crystal & space group & system & method & remark & result & expt. \\
\hline
Mn$_2$Ga$_5$ & P4/mbm, no. 127 & - & r²SCAN+DMFT at 600 K with a fixed double counting, paramagnetic & - & paramagnetic DMFT band gap 0.0 eV; maximum instantaneous local moment along a single axis (DMFT) 2.78 Bohr magnetons; local magnetic moment at long times in dynamical mean-field theory 2.19 Bohr magnetons & - \\
quadruple perovskite YCu$_3$Cr$_4$O$_{12}$ & - & u: 9.0, double counting: following, bands: pbesol, kelvin: 600 & PBEsol+DMFT at 600 K with U = 9 eV, paramagnetic & - & paramagnetic DMFT band gap 0.0 eV; largest long-lived local moment along one axis in paramagnetic DMFT 2.36 Bohr magnetons; maximum instantaneous local moment along a single axis (DMFT) 2.68 Bohr magnetons & - \\
Sc2Ni21B6 & Fm-3m & - & PBEsol+DMFT at 600 K with a fixed double counting, paramagnetic & - & paramagnetic DMFT band gap 0.0 eV; DMFT mass enhancement 1.49; electronic specific heat coefficient γ per formula unit from dynamical mean-field theory 59.3 mJ/(mol K²); maximum instantaneous local moment along a single axis (DMFT) 1.04 Bohr magnetons; largest long-lived local moment along one axis in paramagnetic DMFT 0.21 Bohr magnetons & - \\
MnPd$_4$ & I4/m, no. 87 & double counting: fixed, kelvin: 600 & r²SCAN+DMFT at 600 K with a fixed double counting, paramagnetic & - & paramagnetic DMFT band gap 0.0 eV; largest long-lived local moment along one axis in paramagnetic DMFT 4.20 Bohr magnetons; maximum instantaneous local moment along a single axis (DMFT) 4.24 Bohr magnetons & - \\
ScTiN2 & R-3m & - & r²SCAN+DMFT at 600 K with a fixed double counting, paramagnetic & - & paramagnetic DMFT band gap 0.0 eV; DMFT mass enhancement 1.15 & - \\
ZrNb$_2$C$_2$ & C2/c, no. 15 & - & r²SCAN+DMFT at 600 K with a fixed double counting, paramagnetic & - & paramagnetic DMFT band gap 0.0 eV; DMFT mass enhancement 1.06; electronic specific heat coefficient γ per formula unit from dynamical mean-field theory 5.8 mJ/(mol K²); instantaneous on-site magnetic moment m$_{inst}$ (DMFT) 1.678 Bohr magnetons & - \\
C14 FeBe2 & P63/mmc & - & r²SCAN+DMFT at 600 K with a fixed double counting, paramagnetic & - & paramagnetic DMFT band gap 0.0 eV; maximum instantaneous local moment along a single axis (DMFT) 1.88 Bohr magnetons; local magnetic moment at long times in dynamical mean-field theory 0.89 Bohr magnetons & band gap = 0 eV (a metal, no gap) \\
V$_2$NH & R-3m, no. 166 & - & r²SCAN+DMFT at 600 K with a fixed double counting, paramagnetic & - & paramagnetic DMFT band gap 0.0 eV; DMFT mass enhancement 1.30; electronic specific heat coefficient γ per formula unit from dynamical mean-field theory 5.2 mJ/(mol K²); maximum instantaneous local moment along a single axis (DMFT) 1.78 Bohr magnetons; largest long-lived local moment along one axis in paramagnetic DMFT 0.20 Bohr magnetons & - \\
Fe$_6$Ga$_2$Al & C2/m, no. 12 & - & r²SCAN+DMFT at 600 K with a fixed double counting, paramagnetic & - & paramagnetic DMFT band gap 0.0 eV; maximum instantaneous local moment along a single axis (DMFT) 2.24 Bohr magnetons; local magnetic moment at long times in dynamical mean-field theory 1.57 Bohr magnetons & - \\
TiCuGe & Pnma, no. 62 & - & r²SCAN+DMFT at 600 K with a fixed double counting, paramagnetic & - & paramagnetic DMFT band gap 0.0 eV; DMFT mass enhancement 1.20; electronic specific heat coefficient γ per formula unit from dynamical mean-field theory 5.0 mJ/(mol K²); maximum instantaneous local moment along a single axis (DMFT) 1.62 Bohr magnetons; largest long-lived local moment along one axis in paramagnetic DMFT 0.20 Bohr magnetons & - \\
Fe6CoGe & R-3m & - & PBEsol+DMFT at 600 K with a fixed double counting, paramagnetic & - & paramagnetic DMFT band gap 0.0 eV; maximum instantaneous local moment along a single axis (DMFT) 2.56 Bohr magnetons; largest long-lived local moment along one axis in paramagnetic DMFT 2.23 Bohr magnetons & - \\
HoMgNi$_2$As$_2$ & P6$_3$/mmc, no. 194 & - & r²SCAN+DMFT at 600 K with a fixed double counting, paramagnetic & 4f levels left out; 4f moments left out & paramagnetic DMFT band gap 0.0 eV; DMFT mass enhancement 1.20; electronic specific heat coefficient γ per formula unit from dynamical mean-field theory 7.2 mJ/(mol K²); maximum instantaneous local moment along a single axis (DMFT) 0.93 Bohr magnetons; largest long-lived local moment along one axis in paramagnetic DMFT 0.10 Bohr magnetons & - \\